Calculated properties

vdW-DF2 gives a Ge dopant on an As site (Ge_{As}) in Sc8CAs3S3 [R-3m] (substitution level 1/6) an average DOS within approximately ±0.4 eV of the Fermi level of 0.557 states/eV per atom.